PBE0-D3(BJ)/SMD//B3LYP-D4 gives the aqueous cleavage of the Si-O bond of Si(CH3)2(OH)-OSi(OH)3 (a cluster model of a low-k organosilicate) by F⁻ (3 further explicit waters, etchant at 1 mol/L, associative path) (remark: this method missed its lab check; the change with temperature is unreliable) a log10(k_Eyring/s⁻¹) per bond at 80 °C with 1 mol/L etchant of -0.3.

LC-ωPBE-D3(BJ)/SMD//B3LYP-D4 predicts that the aqueous cleavage of the Si-O bond of Si(C6H5)(OH)2-OSiH3 (a cluster model of a low-k film or a silane's monolayer) by OH⁻ (3 further explicit waters, etchant at 1 mol/L, associative path) (remark: this method missed its lab check; the change with temperature is unreliable) has a log10(k_Eyring/s⁻¹) per bond at 80 °C with 1 mol/L etchant of 5.5.